Computed values

crystal  symmetry  system  method  density of states within about 0.4 eV of the Fermi level [states/eV per atom]
Ga1 Rh1 Zn2  P6₃/mmc, hexagonal  neutral Zn-on-Ga antisite (ZnGa), 32-atom cell  DFT-HSE06  0.382
Ca3Cu2O4Br2  I4/mmm  -  r2SCAN+D3(BJ)  0.135
Ga2 Mg1 Sr1 Zn1  I4̄m2, tetragonal  -  GAM  0.433
Ag1 Sb1 Sn2  R3̄m, rhombohedral  -  DFT-r2SCAN  0.427